DFT results

compound	symmetry	functional	K_0 [GPa]
ScGe₃	Cmcm, No. 63	MACE-MPA-0 (machine-learned potential)	74